First-principles data

According to RPBE, a Si DB (back bonds: 2 Ge, 1 O) near the HfO₂/SiO₂/Si₀.₇₅Ge₀.₂₅(001) interface (Si₀.₇₅Ge₀.₂₅ pseudomorphic to Si) (0.4 Å into the Si0.75Ge0.25 from interface 4, the lower (001) face of Si0.75Ge0.25 against SiO2, total charge 0, reaction: Si• + H2O → Si-OH + H) (remark: one path at one site in one model; the released atom ends up bonded, not free; not checked against measurements) has an energy of the initial state relative to the neutral dangling bond alone and H2O in the gas of -0.72 eV and an energy of the transition state relative to the neutral dangling bond alone and H2O in the gas of 0.98 eV.

At the r2SCAN+rVV10 level, a Si dangling-bond centre with three Si neighbours near the interface of SiO₂ and Si₀.₇₅Ge₀.₂₅(001) strained to Si (0.8 Å into the Si0.75Ge0.25 from interface 2, total charge 0, reaction: Si• + H2O → Si-OH + H) (remark: one path at one site in one model; the bonds that change differ from those named; the released atom ends up bonded, not free; the reactants have a lower arrangement; not checked against measurements) shows an energy of the initial state relative to the neutral dangling bond alone and H2O in the gas of -0.30 eV.

According to HSE06, a C dangling bond (backed by three Si) near the interface of SiO2 on the polar faces of 4H-SiC (0.8 Å into the 4H-SiC from interface 2, the C face, (000-1), of 4H-SiC against SiO2, total charge 0, reaction: C• + H2O → C-OH + H) (remark: one path at one site in one model; not checked against measurements) has an energy of the initial state relative to the neutral dangling bond alone and H2O in the gas of 0.57 eV, an energy of the transition state relative to the neutral dangling bond alone and H2O in the gas of 3.01 eV and an energy of the final state relative to the neutral dangling bond alone and H2O in the gas of 2.14 eV.

According to r²SCAN, an undercoordinated In with one dangling bond, two bonds to As and one to O near the interface of HfO₂-capped, In-terminated InAs(001) (0.3 Å into the InAs from interface 1, the upper cation-terminated (001) face of InAs against HfO2, total charge 0, reaction: In• + H2O → In-OH + H) (remark: one path at one site in one model; the released atom ends up bonded, not free; an end point may not be fully relaxed; not checked against measurements) has an energy of the initial state relative to the neutral dangling bond alone and H2O in the gas of -0.47 eV.

According to RPBE, a Ge dangling bond (backed by two Si and one Ge) near the interface of SiO2 on relaxed Si0.5Ge0.5(001) (0.9 Å into the Si0.5Ge0.5 from interface 1, total charge 0, reaction: Ge• + H2O → Ge-OH + H) (remark: one path at one site in one model; the released atom ends up bonded, not free; not checked against measurements) has an energy of the initial state relative to the neutral dangling bond alone and H2O in the gas of 0.41 eV and an energy of the transition state relative to the neutral dangling bond alone and H2O in the gas of 1.29 eV.

According to r²SCAN, a Ge-centred dangling bond with O₂Ge back-bonds near the interface of GeO₂ on Ge(001), model #2 (1.1 Å into the amorphous GeO2 from interface 1, total charge 0, reaction: Ge• + H2O → Ge-OH + H) (remark: one path at one site in one model; the released atom ends up bonded, not free; an end point may not be fully relaxed; the path dips below its start; not checked against measurements) has an energy of the initial state relative to the neutral dangling bond alone and H2O in the gas of -0.14 eV.

At the r²SCAN level, an As dangling bond (backed by one Al, one Ga and one In) near the interface of Al2O3 on As-terminated In0.5Ga0.5As(001) (1.1 Å into the In0.5Ga0.5As from interface 1, the upper As-terminated (001) face of In0.5Ga0.5As against Al2O3, total charge 0, reaction: among the atoms of As• + H2O, a step that breaks O-H and forms As-H) (remark: one path at one site in one model; may include a change elsewhere in the stack; not checked against measurements) shows an energy of the initial state relative to the neutral dangling bond alone and H2O in the gas of -0.57 eV.

At the r²SCAN level, a Ge dangling bond (backed by three Ge) near the interface of Al2O3 on Ge(001) (0.6 Å into the Ge from interface 2, the lower (001) face of Ge against Al2O3, total charge 0, reaction: Ge• + H2O → Ge-OH + H) (remark: one path at one site in one model; the bonds that change differ from those named; the released atom ends up bonded, not free; the start is hardly a minimum; not checked against measurements) shows an energy of the initial state relative to the neutral dangling bond alone and H2O in the gas of -0.48 eV.